a freestanding Hf0.5Zr0.5O2 membrane with (011) faces and 8 cation layers, derived from the polar oIII polymorph (Pca2_1) (polar axis c, Hf and Zr in alternate planes, with 1 × (3 O replaced by 2 N) on each face per 37 Å² cell) was studied in r2SCAN+rVV10 (remark: not checked against measurements), where its average net cation charge from Bader analysis in cation layer 1, counted from the face with positive bound charge equals 2.50 e, its average net cation charge from Bader analysis in cation layer 2, counted from the face with positive bound charge equals 2.57 e, its average net cation charge from Bader analysis in cation layer 3, counted from the face with positive bound charge equals 2.63 e, its average net cation charge from Bader analysis in cation layer 4, counted from the face with positive bound charge equals 2.67 e, its average net cation charge from Bader analysis in cation layer 5, counted from the face with positive bound charge equals 2.66 e and its average net cation charge from Bader analysis in cation layer 6, counted from the face with positive bound charge equals 2.61 e.

The etch step *AlF + *N + HF(g) + H2O(g) → *AlF-F + *N-H + H2O(g) (HF splitting its H-F bond over AlF and N, with H2O as the proton's relay) on AlN(0001), with three F for every four top Al atoms (site with one N initially coordinated to four Al (1.91, 1.93, 1.94, 1.95 Å), 1.00 nm² surface cell) was studied in rev-vdW-DF2//r2SCAN+rVV10 (remark: not checked against measurements; a better way to the gas may need less; a higher saddle may lie on the way; a lower path may exist; other bonds change too; the polar slab has an unscreened field; the saddle covers only a later part of the step), where its maximum energy increase from any state to any later state along the reaction path, counting desorption equals 3.29 eV.

An O atom (bonded to 1 H at 0.96 Å and 2 Hf at 2.05 to 2.25 Å; bonded to the added H; 0.3 Å into the monoclinic HfO2 from the interface) at an O vacancy with added 2 H (charge +2; 0.1 Å into the monoclinic HfO2 from the interface) in a stack of monoclinic HfO2(001) on amorphous SiO2 was studied in HSE (remark: one small model of the interface), where its oxygen partial atomic charge (IAO scheme, ground state) equals -0.75 e.

The etch step (*O)2SiF2 + HF(g) + HF(g) → (*O)SiF3 + *OH + HF(g) (HF breaking the Si-O back bond, with a second HF as the proton's relay; once the site has reacted with 1 HF) on amorphous SiO2 surface with an OH density of 4.1 nm⁻² (initial bond lengths at one Si site: Si–F 1.57 and 1.58 Å, Si–O 1.59 and 1.61 Å, cell area 1.45 nm²) was studied in r2SCAN+rVV10 (remark: one patch of a glass that a learned potential made; one site of one small amorphous model; the surface is metastable, as it has a lower form), where its ZPE(TS) − ZPE(adsorbed state) equals -0.08 eV, its change in zero-point energy from the separated reactants to the transition state equals 0.07 eV, its zero-point correction to the co-adsorption energy of both molecules before reaction equals 0.14 eV and its zero-point energy correction to the reaction energy, from separated reactants to separated products equals 0.09 eV.

Within ωB97M-V//ωB97X-D3(BJ), the gas-phase electron-impact dissociative ionization e + RuOCl2 → RuCl2⁺ + O + 2e (remark: not checked against measurements; a ground state's spin is unsure) is found to have a thermodynamic threshold (T = 0 K) of 13.82 eV.

Rh3Te8 in R-3 (cell and coordinates from the r²SCAN meta-GGA) was studied in HSE (remark: without dispersion, so weakly bound layers or chains may lie too far apart), where its specific Sharvin conductance, (0001) plane equals 0.102 ×10¹⁵ S/m², its specific Sharvin conductance, (10-10) plane equals 0.222 ×10¹⁵ S/m², its specific Sharvin conductance, (11-20) plane equals 0.221 ×10¹⁵ S/m² and its specific Sharvin conductance, (10-11) plane equals 0.192 ×10¹⁵ S/m².

An H atom (neighbours Ga at 1.63 Å (which has 3 O), In at 1.89 Å (4 O); nearest O at 2.72 and 2.76 Å) at an O vacancy holding one H (charge 0; as H on metal; the missing O was bonded to 2 In and 1 Ga; nearest metals Ga at 1.7 Å, In at 1.9 Å, Ga at 3.3 Å, In at 3.4 Å and Zn at 3.7 Å) in low-density non-crystalline InGaZnO4 (mass density 4.75 g/cm³) was studied in LAK on r2SCAN geometries (remark: a learned potential made the glass; this form is never the stable one in HSE06), where its Ns↑ − Ns↓ in the atom's PAW sphere equals 0.002 electrons.

the gas-phase reaction [AlH2(NH2)]2 → 2 AlH2(NH2) was studied in a collision-limit estimate on PBE0-D3(BJ) (remark: not checked against measurements), where its common logarithm of an upper bound on the high-pressure-limit rate constant in s⁻¹ at 200 °C equals -7.4, its common logarithm of an upper bound on the high-pressure-limit rate constant in s⁻¹ at 300 °C equals -2.7 and its common logarithm of an upper bound on the high-pressure-limit rate constant in s⁻¹ at 400 °C equals 0.5.